Calculated properties

Bi2O2Se in I4/mmm, (101) surface, 7.4 Å film / r²SCAN / average distance from each atom to its closest neighbor: 2.302 Å / distance between the top and bottom atomic planes of the slab: 5.838 Å / shortest interatomic contact: 2.137 Å